First-principles data

Q: What does r²SCAN give for a complex of a gallium dopant on a silicon site and a sulfur dopant on an oxygen site in α-quartz SiO2 (minimum-energy configuration at every charge state) (remark: not checked against measurements)?
A: The lowest principal value of the force dipole tensor at defect charge q = -1, Fermi level at the top of the valence band (positive when it dilates the crystal) is 3.5 eV, the middle principal elastic dipole moment at charge -1, Fermi level at VBM (sign convention: positive expands the crystal) is 5.6 eV and the elastic dipole tensor, max. principal value (q = -1, E_F at VBM, > 0 for expansion) is 12.6 eV.

Task: estimate the HSE result for a complex of a lanthanum dopant on a hafnium site and an interstitial lithium atom in monoclinic HfO2 (minimum-energy configuration at every charge state) (remark: the supercell may bias an open shell's anisotropy; not checked against measurements).
Answer: lowest principal value of the force dipole tensor at defect charge q = +1, Fermi level at the top of the valence band (positive when it dilates the crystal) 17.8 eV, middle principal elastic dipole moment at charge +1, Fermi level at VBM (sign convention: positive expands the crystal) 29.0 eV and elastic dipole tensor, max. principal value (q = +1, E_F at VBM, > 0 for expansion) 33.4 eV

Task: estimate the HSE result for a complex of a lithium dopant on a magnesium site and a scandium dopant on a magnesium site in MgO (minimum-energy configuration at every charge state) (remark: the supercell may bias an open shell's anisotropy; not checked against measurements).
Answer: lowest principal value of the force dipole tensor at defect charge q = +1, Fermi level at the top of the valence band (positive when it dilates the crystal) 3.6 eV, middle principal elastic dipole moment at charge +1, Fermi level at VBM (sign convention: positive expands the crystal) 4.7 eV and elastic dipole tensor, max. principal value (q = +1, E_F at VBM, > 0 for expansion) 5.8 eV

Q: What does r²SCAN give for a complex of a niobium dopant on a zirconium site and an interstitial hydrogen atom in monoclinic ZrO2 (minimum-energy configuration at every charge state) (remark: the supercell may bias an open shell's anisotropy; not checked against measurements)?
A: The lowest principal value of the force dipole tensor at defect charge q = +1, Fermi level at the top of the valence band (positive when it dilates the crystal) is -5.4 eV, the middle principal elastic dipole moment at charge +1, Fermi level at VBM (sign convention: positive expands the crystal) is -3.0 eV and the elastic dipole tensor, max. principal value (q = +1, E_F at VBM, > 0 for expansion) is 1.7 eV.

Q: What does HSE give for a complex of a hafnium dopant on a tin site and a missing tin atom in rutile SnO2 (P4_2/mnm, no. 136) (at the lowest point of the migration energy curve) (remark: depends on the cell's size; not checked against measurements)?
A: The lowest principal value of the force dipole tensor at defect charge q = -4, Fermi level at the top of the valence band (positive when it dilates the crystal) is 15.4 eV, the middle principal elastic dipole moment at charge -4, Fermi level at VBM (sign convention: positive expands the crystal) is 19.1 eV and the elastic dipole tensor, max. principal value (q = -4, E_F at VBM, > 0 for expansion) is 19.9 eV.

Task: estimate the HSE result for interstitial Ta in cubic BAs (F-43m) (in the lowest form on its migration path) (remark: a rival form or path lies close; not checked against measurements).
Answer: minimum principal component of the elastic dipole tensor for q = 0 (positive = expansive) 13.2 eV, second-largest principal component of the elastic dipole tensor for charge state 0 (positive if the defect expands the lattice) 13.2 eV and P_1 in the 0 charge state (elastic dipole principal values ordered P_1 ≥ P_2 ≥ P_3, positive for dilatation of the crystal) 36.3 eV

Q: What does DD-r2SCAN give for Hf on Al's site next to a vacancy of Al in θ-Al2O3 (C2/m) (in its lowest form at each charge) (remark: the spin is unsure; the supercell may bias an open shell's anisotropy; not checked against measurements)?
A: The minimum principal component of the elastic dipole tensor for q = 0 (positive = expansive) is -3.4 eV, the second-largest principal component of the elastic dipole tensor for charge state 0 (positive if the defect expands the lattice) is 4.9 eV and the P_1 in the 0 charge state (elastic dipole principal values ordered P_1 ≥ P_2 ≥ P_3, positive for dilatation of the crystal) is 20.5 eV.

Task: estimate the HSE result for a complex of a zinc dopant on an indium site and an interstitial fluorine atom in c-In2O3 (minimum-energy configuration at every charge state) (remark: the supercell may bias an open shell's anisotropy; not checked against measurements).
Answer: lowest principal value of the force dipole tensor at defect charge q = -1, Fermi level at the top of the valence band (positive when it dilates the crystal) 1.0 eV, middle principal elastic dipole moment at charge -1, Fermi level at VBM (sign convention: positive expands the crystal) 4.3 eV and elastic dipole tensor, max. principal value (q = -1, E_F at VBM, > 0 for expansion) 8.9 eV